Calculated properties

Mg2SiTe2Se2 in Fmm2, no. 42 by GGA-PBEsol => ε_s 8.7
NaLaLiInCl6 in R3 by r2SCAN meta-GGA (remark: doubtful: the cell and its end members may not have kept one structure) => alloy formation enthalpy from the R3 parent compounds NaLaIn2Cl6 and NaLaLi2Cl6 30.56 meV per atom
PbSiCSn in P3m1, no. 156 by SCAN+rVV10 => cell volume per atom 22.0 Å³ per atom
Sc2SbBi in P63/mmc, at 1 GPa by GGA-PBEsol => DOS near E_F (about ±0.2 eV) 0.240 states/eV per atom
MoSSe in Cm, no. 8, biaxially strained by +0.75% in the (100) plane by HSE06+D3(BJ) => lowest optical phonon frequency at Γ (imaginary shown as negative) 127.5 cm^-1
Zr2CuGe in P4/mmm, no. 123, same cell size and shape as Ti2CuGe by N12 => DOS near E_F (about ±0.2 eV) 0.611 states/eV per atom
NaMgAuF6 in P312, no. 149 by HSE06 hybrid DFT => cell volume per atom 13.8 Å³ per atom
PtGa in P6_3/mmc, no. 194, same cell size and shape as PtSn by WC => DOS near E_F (about ±0.2 eV) 0.333 states/eV per atom, mean Fermi velocity ⟨v_F⟩ 7.843 10⁵ m/s
Heusler FeCo2Ge in Fm-3m, no. 225 by PBEsol+DMFT => largest screened d-shell local moment in the paramagnetic phase 2.572 Bohr magnetons, highest instantaneous on-site magnetic moment of the d electrons 2.760 Bohr magnetons
gallium orthoniobate (GaNbO4) in F-43m, no. 216 by GGA-PBEsol => E_f -2.29 eV per atom
Rh2CdIn in P4/mmm, no. 123 by GGA-PBEsol => c13 140.7 GPa, c33 219.5 GPa, c44 100.5 GPa, Poisson's ratio (Voigt–Reuss–Hill average) 0.317, speed of sound (longitudinal, polycrystalline) 4.838 km/s, speed of sound (shear waves, polycrystal) 2.504 km/s
InAlPAs in P3m1, no. 156, shear strain of +3% between the [1-100] and [0001] directions by r2SCAN meta-GGA => ε_s 11.3
CsNaLi2Sn2S4 in Cm, no. 8 by GGA-PBEsol => E_f -0.92 eV per atom
CsAgHfF6 in P312, no. 149, shear strain of +2.25% between the [1-100] and [11-20] directions by r2SCAN meta-GGA => lowest optical phonon frequency at Γ (imaginary shown as negative) 19.27 cm^-1
GaAl2N2P in I-4m2 by PET-OMat-S (machine-learned potential) => lowest optical phonon frequency at Γ (imaginary shown as negative) 159.9 cm^-1
Rh2CuInB in P4/mmm, no. 123 by r2SCAN meta-GGA => ρλ along the c-axis 10.39 10⁻¹⁶ Ω m²
SrLaAg2Bi2 in P-3m1, no. 164 by optPBE-vdW => calculated band gap 0.00 eV
lunar caustic (AgNO3) in R3c, no. 161 by MS0 => E_f -0.21 eV per atom; vs experiment: AgNO3 (Pbca): formation enthalpy = -124.4 kJ/mol (298 K)
AlGaNP in P1, no. 1, [100] axis strained uniaxially by +0.75% by mBJ (remark: doubtful: so small a gap may close between the k-points) => calculated band gap 0.07 eV
MgCdSSe in R3m, no. 160, biaxially strained by -1.5% in the (0001) plane by r2SCAN meta-GGA => cell volume per atom 25.2 Å³ per atom
InScO3 in R3c by PET-OMAD-S (machine-learned potential) => bulk modulus B 167 GPa
La2Ag2SiZn in P3m1 by BEEF-vdW => E_f -0.39 eV per atom
ZrZnCuIn in F-43m by rSCAN => cell volume per atom 17.0 Å³ per atom
CdNiC2O6 in R-3, no. 148, biaxially strained by +2% in the (0001) plane by HSE06 hybrid DFT => magnetic moment per atom 0.20 μB/atom
NbNi2 in I4/mmm, no. 139 by vdW-DF3-opt1 => cell volume per atom 12.9 Å³ per atom
Ba2AuN in R3m by r2SCAN meta-GGA => effective mass of electrons 0.44 m_e
Ag2Ga2TeSe3 in C2, no. 5 by HSE06 hybrid DFT => cell volume per atom 26.5 Å³ per atom
Ba3SrGe2Te8 in Pm, no. 6 by r2SCAN meta-GGA (remark: without LO-TO splitting) => maximum zone-center phonon frequency (no LO-TO splitting) 238 cm^-1
TiPtAu in P4/nmm, no. 129 by DFT-LDA => DOS near E_F (about ±0.2 eV) 0.428 states/eV per atom
Pd2Ag2Al in I4/mmm, no. 139 by HSE06 hybrid DFT => E_f -0.60 eV per atom
CdY2Ag in P4/mmm, no. 123 by WC (remark: without LO-TO splitting) => maximum zone-center phonon frequency (no LO-TO splitting) 157 cm^-1
VPdS2 in R-3m, no. 166 by GGA-PBEsol => Debye temperature derived from elastic moduli 430.3 K